DFT results

formula  space group  system  theory  remark  result
(Mg, Ti)-codoped w-AlN with Mg on 16.7% and Ti on 16.7% of cation sites  -  (0001)-oriented film at -2% biaxial strain, single Al32Mg8Ti8N48 special quasirandom structure  DFT (PBEsol)  the same calculation in r2SCAN+rVV10 missed its lab check  electromechanical coupling kt² 6.0 %
TiN  Fm-3m, no. 225  point defect V_N⁰, element-rich limits at μi = μi(pure element) or where a vacancy formation energy reaches zero, other compounds neglected  r2SCAN meta-GGA  not checked against measurements  formation energy (Ti-rich) 0.00 eV; formation energy (N-rich) 2.22 eV
the reaction Al(N(CH3)2)* + H* → Al* + HN(CH3)2* on Al-terminated γ-TiAl(110)  -  -  rev-vdW-DF2  this method puts whole depositions too far uphill  reaction energy (each species adsorbed separately) 0.83 eV
HfAuGa  P-6m2, no. 187  structure optimized with r2SCAN  r2SCAN + Boltzmann transport with a constant mean free path  not checked against measurements  transverse orbital magnetoresistance Δρ/ρ (averaged over three axes, with field times mean free path at 100 T nm) 0.73 %; transverse orbital magnetoresistance Δρ/ρ (averaged over three axes, with field times mean free path at 1000 T nm) 40 %; longitudinal orbital magnetoresistance Δρ/ρ (averaged over three axes, with field times mean free path at 100 T nm) 0.29 %; longitudinal orbital magnetoresistance Δρ/ρ (averaged over three axes, with field times mean free path at 1000 T nm) 12 %
gas-phase dissociative ionization e⁻ + RhMe(CO) → RhMe⁺ + CO + 2 e⁻  -  -  r2SCAN-D4//ωB97X-D3(BJ)  not checked against measurements  thermochemical threshold energy at 0 K 10.45 eV
a-In–Ga–Zn–O with cation ratio In:Ga:Zn = 1:1:2  -  In atom (bonded to 4 O and 1 H; to 5 O without the defect; 1.88 Å from the defect) at interstitial H (charge -1; as H on metal; nearest metals Zn at 1.7 Å, In at 1.9 Å, Zn at 2.7 Å, Ga at 2.9 Å and Zn at 3.4 Å)  LAK on r2SCAN geometries  such values missed their lab check, which had only other elements; a learned potential made the glass; usually not the lowest form at this charge; includes a lasting rearrangement of the glass  quadrupole coupling C_Q of ¹¹⁵In 258 MHz
adsorbate-free Ge(001)-(2×1)  -  reaction SiH3CH3(g) → SiH2CH3* + H* (dissociative adsorption; SiH2CH3 goes to the Ga atom and H to the Ge atom) at the two atoms of one dimer (bare Ge and bare Ga), 2.56 nm² surface cell  r2SCAN+rVV10  -  zero-point correction to the activation barrier (from the adsorbed state) -0.04 eV; zero-point correction to the transition-state energy (relative to the separated reactants) -0.02 eV; zero-point correction to the adsorption energy before reaction 0.02 eV
gas-phase reaction Zn(CF3)Cl → ZnCl + CF3  -  -  a collision-limit estimate on ωB97M(2)//PBE0-D3(BJ)  not checked against measurements  log10 of an upper bound on the high-pressure rate constant in s⁻¹ (200 °C) -14.7; log10 of an upper bound on the high-pressure rate constant in s⁻¹ (300 °C) -9.0; log10 of an upper bound on the high-pressure rate constant in s⁻¹ (400 °C) -4.9
La-doped layered hexagonal AlN (8.33% of cation sites, layers held flat)  -  σ = 0, single SQS configuration, Al44La4N48  r2SCAN+rVV10  not checked against measurements  energy relative to the wurtzite phase 274.5 meV per formula unit
amorphous SiO2 with 4.1 OH per nm²  -  bis(ethylcyclopentadienyl)ruthenium adsorbed on a full inhibitor layer of hexamethyldisilazane (bound by SiMe3(NHSiMe3) + H* → SiC3H9* + SiC3H11N; 2.8 per nm²), less one molecule per cell,, 1.45 nm² cell, gas at 10 Pa  transition-state theory on optB88-vdW//r2SCAN+rVV10  not checked against measurements; one patch of a glass that a learned potential made; the slab has a lower form; with estimated vibrations  log10 of the equilibrium fractional coverage by the intact molecule, ignoring reactions (250 °C) -5.6
3C-SiC  F-43m, no. 216  point defect Ba_Si, 1 × 10^20 defects per cm^3, each with charge +2 and 4 unpaired electrons, no phonon scattering by free carriers  r2SCAN + T-matrix and Boltzmann transport  this method missed its lab check on dopants that give free carriers; leaves out scattering by the defect's spin or reorientation; may not be converged in the phonon mesh  lattice thermal conductivity at 300 K (with only the defect's mass change) 198 W/(m K)
BH2OC(CF3)(CHC(CF3)(O)) adsorbed on Ir(111)  -  -  optB88-vdW//rev-vdW-DF2  the same calculation in rev-vdW-DF2 missed its lab check; a bond is so stretched that an adsorbate may be little more than its pieces; some starts fell apart, so it may be short-lived  adsorption energy (negative if bound) -1.88 eV; formation energy (against BH3(g), H2O(g), CH4(g), HF(g) and H2(g)) 6.09 eV
gas-phase dissociation SiCl2(py)⁻ → SiCl(py) + Cl⁻  -  py: pyridine  ωB97M-V//ωB97X-D3(BJ)  not checked against measurements  dissociation energy at 0 K 1.82 eV
the reaction O2* → 2 O* on Sc/Si-terminated ScSi(010) (axes c < a < b)  -  -  RPBE//rev-vdW-DF2  the program warned about an electronic state; it probably has a faster way to split  activation barrier from the adsorbed reactant 0.37 eV; energy of the transition state relative to the gas-phase reactant -3.06 eV
tetragonal WSi2(112) slab with Si termination and a N(CH3)2 adsorbate layer  -  surface cell area 1.24 nm²  RPBE//rev-vdW-DF2  not checked against measurements  mean formation energy per adsorbate (0.8 per nm², against CH4(g), NH3(g) and H2(g)) 1.46 eV; mean formation energy per adsorbate (1.6 per nm², against CH4(g), NH3(g) and H2(g)) 1.48 eV; mean formation energy per adsorbate (2.4 per nm², against CH4(g), NH3(g) and H2(g)) 1.58 eV; mean formation energy per adsorbate (3.2 per nm², against CH4(g), NH3(g) and H2(g)) 1.66 eV; mean formation energy per adsorbate (4.0 per nm², against CH4(g), NH3(g) and H2(g)) 1.80 eV; mean formation energy per adsorbate (4.8 per nm², against CH4(g), NH3(g) and H2(g)) 1.99 eV
gaseous Ir(NH2)2  -  name: diamidoiridium  binary-encounter-Bethe (BEB) theory on Hartree-Fock orbitals with an ωB97M-V threshold  not checked against measurements; Hartree-Fock's electronic state may differ from DFT's  peak total electron-impact ionization cross section 11.5 Å²; electron energy at the peak of the ionization cross section 75 eV
Mo(110) (clean surface)  -  dicarbonyl(methylcyclopentadienyl)(nitrosyl)molybdenum adsorbed on a full inhibitor layer of (dimethylamino)trimethylsilane (bound by SiMe3(NMe2) → SiC5H14N* + ½ H2; 2.0 per nm²), less one molecule per cell,, 1.54 nm² supercell  r2SCAN+rVV10  the adsorbed molecule has taken so much charge that it has all but reacted  shortest distance from the molecule's O to the surface's Mo 2.00 Å; shortest distance from the molecule's N to the surface's Mo 2.04 Å; shortest distance from the molecule's C to the surface's Mo 2.06 Å; height of the precursor's Mo above the undisturbed layer's top heavy atom -2.5 Å; net Bader charge of the adsorbed molecule -3.06 e
ilmenite-type KTaO3  -  stress-free  DFT (PBEsol)  not checked against measurements; the ilmenite-type cell's phonons weren't tested  energy relative to the perovskite phase 214.1 meV per formula unit
a-InGaZnO4 (cooling rate 3 K/ps)  -  Ga atom (with a share of the trapped electrons; neighbours O at 1.86, 1.90 and 1.97 Å; nearest metal In at 2.72 Å; 3.58 Å from the defect) at interstitial H (charge -1; as a hydroxyl; nearest metals Ga at 2.6 Å, Ga at 2.6 Å, Zn at 3.1 Å, Zn at 3.1 Å and Zn at 3.2 Å)  r2SCAN meta-GGA  a learned potential made the glass; metals trap two of the electrons, and in HSE06 such forms are almost never as stable as charge +1; includes a lasting rearrangement of the glass  gain of s electrons in the atom's sphere (relative to the same atom without the defect) 0.10
cubic GaP  -  point defect B_P, 1×10²⁰ cm⁻³ of defects in the -2 charge state, neglecting phonon-carrier scattering  r2SCAN + T-matrix and Boltzmann transport  this method missed its lab check on dopants that give free carriers; the defect's scattering is probably a little low  lattice thermal conductivity at 300 K (with only the defect's force-constant change) 78.8 W/(m K)
In2O3 with an amorphous structure  -  In atom (neighbours O at 2.07, 2.11, 2.12 and 2.27 Å; nearest metal In at 3.04 Å; 2.11 Å from the defect) at an O vacancy (charge +1; the missing O was bonded to 3 In; nearest metals In at 2.0 Å, In at 2.1 Å, In at 2.5 Å, In at 3.4 Å and In at 3.7 Å)  HSE06 on r2SCAN geometries  a learned potential made the glass; this form is never the stable one in HSE06  net s spin on the atom (in its PAW sphere) 0.043 electrons; net p spin on the atom (in its PAW sphere) 0.052 electrons; net d spin on the atom (in its PAW sphere) 0.011 electrons
otherwise adsorbate-free Si(001)-(2×1)  -  reaction H* + H* → H2(g) (recombinative desorption) at the two atoms of one dimer (Si-H and Sn-H), 2.36 nm² surface cell  RPBE//r2SCAN+rVV10  not checked against measurements; the surface rearranged as it relaxed  reaction energy (to the separated products) 0.82 eV; reaction energy (to the adsorbed products, before desorption) 0.84 eV; desorption energy of the gaseous product -0.02 eV
gaseous SiHFI2  -  name: fluorodiiodosilane  ωB97M-V without VV10//ωB97X-D3(BJ)  -  dipole moment 0.94 D
AlH(N(CH3)2)2 adsorbed on Al-terminated Al3Ti(110)  -  -  rev-vdW-DF2  this method missed its lab check  adsorption energy (negative if bound) -2.81 eV; formation energy (against Al(s), CH4(g), NH3(g) and H2(g)) 0.84 eV
reaction Ru(C6H6)(chd)* + O* → Ru(C6H6)* + cyclo[CH(O)CH2CH2CHCHCH]* on Ru(10-15)  -  chd: 1,3-cyclohexadiene  harmonic transition-state theory on rev-vdW-DF2  this method missed its lab check on barriers; only an estimate, as no saddle converged  log10 of the forward rate constant in s⁻¹ (200 °C, per site at unit coverages) -7.9; log10 of the forward rate constant in s⁻¹ (300 °C, per site at unit coverages) -4.1; log10 of the forward rate constant in s⁻¹ (400 °C, per site at unit coverages) -1.4; log10 of the backward rate constant in s⁻¹ (300 °C, per site at unit coverages) -9.6
Br* on Si-terminated tetragonal MoSi2(112)  -  -  detailed balance with unit sticking on r2SCAN+rVV10//rev-vdW-DF2  the same calculation in rev-vdW-DF2 missed its lab check on binding energies  log10 of the desorption rate constant in s⁻¹ (200 °C) -21.5; log10 of the desorption rate constant in s⁻¹ (300 °C) -15.3; log10 of the desorption rate constant in s⁻¹ (400 °C) -11.0
bare Rh(111) slab  -  surface Rh atom (bonded to 9 Rh, and to 2 C of the adsorbate; 0.2 Å above the adsorbate-free surface's top heavy atom) beside intact adsorbed acetylacetone (enol), areal coverage of 1.01 per square nanometer  r2SCAN+rVV10  -  shortest bond length Rh-Rh 2.64 Å; longest bond length Rh-Rh 2.83 Å; shortest bond length Rh-C (to the adsorbate) 2.12 Å; longest bond length Rh-C (to the adsorbate) 2.17 Å
reaction AlHFCl⁺(g) → AlHCl⁺(g) + F(g)  -  -  ωB97M-V//ωB97X-D3(BJ)  not checked against measurements  dissociation energy at 0 K 2.60 eV
SbH2 + F channel of gas-phase SbH2F dissociation  -  -  PBE0-D3(BJ)//ωB97X-D3(BJ)  not checked against measurements  bond dissociation energy at 0 K 4.19 eV
Cl occupying the oxygen site in amorphous 1:3:2 In-Ga-Zn oxide  -  O site, d(O–Ga) = 1.84, 1.85 Å and d(O–Zn) = 1.99 Å in the pristine structure, EF = E_CBM, chemical potentials from ½Cl2 and ½O2  DD-PBE0  a learned potential made the glass; not checked against measurements; one site in one model  formation energy (charge +1) 2.97 eV
amorphous-phase Al2O3  -  one Ne atom  r2SCAN+rVV10  not checked against measurements; a learned potential made the glass  barrier to permeation (highest point of the easiest path through the glass, relative to the free gas, median over 5 cells) 2.83 eV; barrier to permeation with zero-point energy (highest point of the easiest path through the glass, relative to the free gas, median over 5 cells) 2.88 eV; barrier to diffusion (highest point of the easiest path through the glass, relative to the lowest site, median over 5 cells) 2.62 eV; barrier to diffusion with zero-point energy (highest point of the easiest path through the glass, relative to the lowest site, median over 5 cells) 2.64 eV
otherwise unpassivated GaN(10-10) surface  -  reaction Zn(C2H5)2(g) + NH2* → NH(ZnC2H5)* + C2H6(g) (exchange with a surface group; the two bonds swap partners) at a surface Ga atom, N-H at a neighbouring site, 1.32 nm² periodic surface cell  rev-vdW-DF2//r2SCAN+rVV10  not checked against measurements  adsorption energy before reaction (negative if bound) -0.95 eV; reaction energy (from the separated reactants to the separated products) -1.41 eV; reaction energy (from the separated reactants to the adsorbed products, before desorption) -1.71 eV; desorption energy of the gaseous product 0.30 eV